DFT results

According to ωB97M-V//ωB97X-D3(BJ), the gas-phase dissociation ZnH(NHtBu)⁻ → ZnH⁻ + NHtBu (remark: not checked against measurements; the ion is at best metastable) has an E_diss at 0 K of 2.21 eV.